First-principles data

- CaCu<sub>4</sub>In<sub>8</sub> in C2/m: PBEsol density of states within about 0.4 eV of the Fermi level 0.332 states/eV per atom
- TaWMo5 in I4mm, neutral Mo vacancy (site 5 of 5), 35-atom cell: PBEsol density of states within about 0.4 eV of the Fermi level 0.594 states/eV per atom
- niobium gallium carbide MAX phase: N12 density of states within about 0.4 eV of the Fermi level 0.410 states/eV per atom
- Mg<sub>5</sub>In in Amm2: TASK density of states within about 0.4 eV of the Fermi level 0.322 states/eV per atom
- ZrNb2VN4 in Pmm2, Ti substituting for Nb (site 1 of 2), 1 in 8: OFR2 density of states within about 0.4 eV of the Fermi level 0.420 states/eV per atom
- Y<sub>3</sub>ZrAs<sub>4</sub> in Cmmm, Bi-for-As substitution (BiAs) (next to 4 Y and 2 Zr), on 1 of 16 sublattice sites: PBEsol density of states within about 0.4 eV of the Fermi level 0.273 states/eV per atom
- TiWCrCo<sub>5</sub> in Amm2: r²SCAN (remark: doubtful) density of states within about 0.4 eV of the Fermi level 0.811 states/eV per atom, spin polarisation near the Fermi level 10.15 %, largest spin moment on one atom 2.463 μB
- SnSi<sub>5</sub>C<sub>3</sub>Ge<sub>3</sub> in Pmm2, As-for-C substitution (AsC) (site 1 of 3), on 1 of 12 sublattice sites: vdW-DF-C09 density of states within about 0.4 eV of the Fermi level 0.106 states/eV per atom